DFT results

crystal; space group; theory; largest ω_LO among the polar modes [cm^-1]
monoclinic VP2O6; C2/c; r²SCAN+U and HSE06; 1355
tetragonal Sr2Ca2BiSbO; I4mm; r²SCAN and r²SCAN+rVV10; 338
BaAg2O4; I41/a; r2SCAN; 636
TiOCl; Pmmn; r²SCAN+U+rVV10 and HSE06; 781
tetragonal BaSr3Bi2O; I4mm; r²SCAN and r²SCAN+rVV10; 301
triclinic BaLaZnNbO6; P1; r2SCAN; 754
InAlAs2; R3m; r²SCAN and r²SCAN+rVV10; 378
MgZnS2; Cm; r2SCAN; 418